compound, symmetry, functional, result
Mo₂NaK₃O₈, "C2/c, no. 15", r²SCAN, elastic constant (C46) 3.3 GPa
GaZnNiSr, "R3m, no. 160", r²SCAN, "electrons per atom (filled shells, Ni 3d) 9.0; band centre from the Fermi level (filled shells, Ni 3d) -1.70 eV; electrons per atom (filled shells, Zn 3d) 10; band centre from the Fermi level (filled shells, Zn 3d) -7.58 eV; electrons per atom (filled shells, Ga 4s) 1.5; band centre from the Fermi level (filled shells, Ga 4s) -6.87 eV"